First-principles data

GGA-PBEsol run on cubic In3ScN4 (Pm-3m, cubic) finished: isotropic shear modulus μ (Hill approximation) = 105.9 GPa, VRH Young's modulus = 263.9 GPa, single-crystal elastic constant C11 = 284.8 GPa, single-crystal elastic constant C12 = 117.1 GPa, single-crystal elastic constant C44 = 123.9 GPa
GGA-PBE run on trigonal AlInN2 (P3m1, trigonal), P3m1 order with 50% unlike pairs finished: a = 3.336 Å, unit-cell edge length c = 11.00 Å, density ρ = 5.318 g/cm3, avg. NN distance r_NN = 1.967 Å
GGA-PBE run on 6H-SiC (P63mc), started as P63mc finished: calculated direct gap E_g,dir = 3.125 eV; vs experiment: SiC (3C, F-43m): smallest direct gap = 6.0 eV (298 K)
GGA-PBE run on tetragonal In2Ni9Y (P4/mbm, tetragonal) finished: maximum atom-resolved spin moment = 0.210 μB